[r2SCAN+rVV10 with HSE06 band edges + a hydrogenic model with r2SCAN's band mass] BiSbTe3 in No. 10, point defect Pb_Sb, ordered alloy, under the most favorable growth conditions for the defect, Δμ_Pb = -0.97 eV and Δμ_Sb = -0.33 eV relative to the elemental phases (remark: an unsure finite-size correction; not checked against measurements): formation energy with Fermi level at valence band top (charge 0) = 0.28 eV
[r2SCAN with HSE06 band edges] rhombohedral LaAlO3 in No. 167, point defect Mo_i, under the most favourable growth conditions for the dopant, Δμ_Mo = 0 eV relative to the elemental phase (remark: a lower state may be missing; the guest may have taken a host atom's site; an unsure finite-size correction; not checked against measurements): formation energy with Fermi level at valence band top (charge +6) = -5.77 eV, formation energy with Fermi level at valence band top (charge +5) = -4.15 eV, formation energy with Fermi level at valence band top (charge +4) = -1.94 eV
[r2SCAN+rVV10 with HSE06 band edges] rhombohedral MoS2, point defect Ag_Mo, under the most favourable growth conditions for the dopant, Δμ_Ag = -0.12 eV and Δμ_Mo = -2.82 eV relative to the elemental phases (remark: an unsure finite-size correction; not checked against measurements): formation energy with Fermi level at valence band top (charge -4) = 9.41 eV
[r2SCAN with HSE06 band edges] WO3 in P21/c, Rh on W's site, in the growth that favours it most, with chemical potentials relative to the elements of -0.69 eV for Rh and -5.96 eV for W (remark: not checked against measurements): formation energy with Fermi level at valence band top (charge -3) = 8.61 eV, formation energy with Fermi level in mid gap = 3.24 eV
[r2SCAN with HSE06 band edges + a polaron self-interaction correction] MgZn7Se8 in F-43m, Hf on Zn's site, an ordered alloy, on the 4b site with 4 Se neighbours at a mean 2.47 Å, in the growth that favours it most, with chemical potentials relative to the elements of -1.25 eV for Hf and 0 eV for Zn (remark: a lower state may be missing; not checked against measurements): formation energy with Fermi level at valence band top (charge +1) = 0.39 eV
[r2SCAN with HSE06 band edges] corundum-type Ga2O3, point defect Se_O, under the most favourable growth conditions for the dopant, Δμ_Se = 0 eV and Δμ_O = -2.28 eV relative to the elemental phases (remark: an unsure finite-size correction; not checked against measurements): formation energy with Fermi level at valence band top (charge +6) = -6.36 eV, formation energy with Fermi level at valence band top (charge +5) = -5.62 eV, formation energy with Fermi level at valence band top (charge +4) = -4.23 eV
[r2SCAN+rVV10 with HSE06 band edges] MgZnSe2 in P-4m2, Pt on Zn's site, an ordered alloy, in the growth that favours it most, with chemical potentials relative to the elements of -0.2 eV for Pt and -1.09 eV for Zn (remark: the defect may not keep this charge in a larger cell; an unsure finite-size correction; not checked against measurements): formation energy with Fermi level at valence band top (charge +3) = 1.85 eV
[r2SCAN with HSE06 band edges] BN in No. 216, point defect Ce_B, under the most favourable growth conditions for the dopant, Δμ_Ce = -2.07 eV and Δμ_B = -1.16 eV relative to the elemental phases (remark: not converged with the cell's size; an unsure finite-size correction; not checked against measurements): formation energy with Fermi level at valence band top (charge +2) = 10.27 eV
[r2SCAN with HSE06 band edges] YAl3N4 in No. 8, point defect Li_i, ordered alloy, under the most favorable growth conditions for the defect, Δμ_Li = 0 eV relative to the elemental phase (remark: a lower state may be missing; not checked against measurements): formation energy with Fermi level at valence band top (charge +1) = -2.21 eV, formation energy with Fermi level at valence band top (charge -1) = 5.51 eV, formation energy with Fermi level in mid gap = -0.36 eV
[r2SCAN+rVV10 with HSE06 band edges] monoclinic As2Se3, point defect Cr_i, under the most favourable growth conditions for the dopant, Δμ_Cr = -1.8 eV relative to the elemental phase (remark: a lower state may be missing; not converged with the cell's size; the defect may not keep this charge in a larger cell; not checked against measurements): formation energy with Fermi level at valence band top (charge -4) = 9.42 eV
[hybrid DFT (HSE06)] stibnite Sb2S3 in Pnma, Sn on S's site, on the 4c site with 3 Sb neighbours at a mean 2.75 Å, with the pure elements as reservoirs (remark: an unsure finite-size correction; not checked against measurements): formation energy with Fermi level at valence band top (charge +6) = -2.31 eV
[r2SCAN+rVV10 with HSE06 band edges] galena (PbS) in Fm-3m, B on S's site, in the growth that favours it most, with chemical potentials relative to the elements of -0.15 eV for B and -1.34 eV for S (remark: not converged with the cell's size; not checked against measurements): formation energy with Fermi level at valence band top (charge +1) = 3.46 eV
[hybrid DFT (HSE06)] orthorhombic MoO3, point defect W_i, Δμi = 0 for all elements, relative to the elemental phases (remark: a lower state may be missing; a hybrid suits this metal reservoir poorly; not checked against measurements): formation energy with Fermi level at valence band top (charge 0) = -0.79 eV
[r2SCAN with HSE06 band edges] inverse spinel Zn2SnO4 in No. 91, point defect C_i, under the most favourable growth conditions for the dopant, Δμ_C = 0 eV relative to the elemental phase (remark: a lower state may be missing; an unsure finite-size correction; not checked against measurements): formation energy with Fermi level at valence band top (charge +4) = -4.97 eV, formation energy with Fermi level in mid gap = 1.57 eV
[r2SCAN with HSE06 band edges] tetragonal GeO2, point defect Pd_i, under the most favourable growth conditions for the dopant, Δμ_Pd = 0 eV relative to the elemental phase (remark: a lower state may be missing; an unsure finite-size correction; not checked against measurements): formation energy with Fermi level at valence band top (charge +4) = -0.33 eV, formation energy with Fermi level at valence band top (charge +3) = 0.32 eV
[r2SCAN+rVV10 with HSE06 band edges] Mg3CdTe4 in No. 215, point defect In_Cd, ordered alloy, under the most favorable growth conditions for the defect, Δμ_In = 0 eV and Δμ_Cd = -0.16 eV relative to the elemental phases (remark: not checked against measurements): formation energy with Fermi level at valence band top (charge +1) = -1.21 eV, formation energy with Fermi level at valence band top (charge -1) = 3.25 eV
[r2SCAN with HSE06 band edges + a hydrogenic model with r2SCAN's band mass] Al8SbAs7 in No. 216, point defect Cu_i, ordered alloy, under the most favorable growth conditions for the defect, Δμ_Cu = -0.09 eV relative to the elemental phase (remark: a lower state may be missing; not checked against measurements): formation energy with Fermi level at valence band top (charge 0) = 2.12 eV
[r2SCAN+rVV10 with HSE06 band edges] GeAsSe in No. 52, point defect B_i, under the most favourable growth conditions for the dopant, Δμ_B = -0.22 eV relative to the elemental phase (remark: a lower state may be missing; not checked against measurements): formation energy with Fermi level at valence band top (charge 0) = 2.37 eV, formation energy with Fermi level at valence band top (charge -2) = 5.68 eV, formation energy with Fermi level at valence band top (charge -3) = 7.67 eV
[r2SCAN+rVV10 with HSE06 band edges] B3 AlSb, point defect Pd_i, under the most favourable growth conditions for the dopant, Δμ_Pd = -1.36 eV relative to the elemental phase (remark: a lower state may be missing; the defect may not keep this charge in a larger cell; not checked against measurements): formation energy with Fermi level at valence band top (charge +3) = 2.48 eV, formation energy with Fermi level at valence band top (charge +2) = 1.92 eV, formation energy with Fermi level at valence band top (charge +1) = 1.69 eV
[r2SCAN+rVV10 with HSE06 band edges] Ge4SeS3 in No. 2, point defect Na_i, ordered alloy, under the most favorable growth conditions for the defect, Δμ_Na = -2.17 eV relative to the elemental phase (remark: a lower state may be missing; not checked against measurements): formation energy with Fermi level at valence band top (charge +1) = 1.36 eV, formation energy with Fermi level in mid gap = 2.17 eV
[hybrid DFT (HSE06)] alpha-As2Te3 in No. 12, point defect Pb_As, at the 4i position with 3 Te nearest neighbours, average bond length 2.67 Å, with elemental reservoirs (remark: not converged with the cell's size; not checked against measurements): formation energy with Fermi level at valence band top (charge +1) = -0.37 eV
[r2SCAN with HSE06 band edges] InAl7N8 in Cm, Pd on In's site, an ordered alloy, with chemical potentials relative to the elements of -1.53 eV for Pd and 0 eV for In (remark: not checked against measurements): formation energy with Fermi level at valence band top (charge +2) = 3.30 eV, formation energy with Fermi level at valence band top (charge +1) = 3.85 eV, formation energy with Fermi level at valence band top (charge 0) = 5.16 eV, formation energy with Fermi level at valence band top (charge -1) = 7.96 eV, formation energy with Fermi level at valence band top (charge -2) = 11.58 eV, formation energy with Fermi level in mid gap = 5.16 eV
[r2SCAN with HSE06 band edges] Dy2O3 in No. 206, point defect Pt_i, under the most favourable growth conditions for the dopant, Δμ_Pt = 0 eV relative to the elemental phase (remark: a lower state may be missing; the guest's 4f shell is frozen; not checked against measurements): formation energy with Fermi level at valence band top (charge -4) = 22.79 eV, formation energy with Fermi level in mid gap = 3.78 eV
[r2SCAN+rVV10 with HSE06 band edges] rhombohedral Sb2Te3 in No. 166, point defect Pt_i, under the most favourable growth conditions for the dopant, Δμ_Pt = -1.14 eV relative to the elemental phase (remark: an unsure finite-size correction; a lower state may be missing; not checked against measurements): formation energy with Fermi level at valence band top (charge +2) = 2.12 eV, formation energy with Fermi level at valence band top (charge 0) = 1.72 eV, formation energy with Fermi level in mid gap = 1.72 eV